First-principles data

compound & symmetry & functional & magnetic moment per atom [Bohr magnetons per atom] \\
\hline
Fe3Al2Si4 & No. 63 & DFT (PBE) & 0.00 \\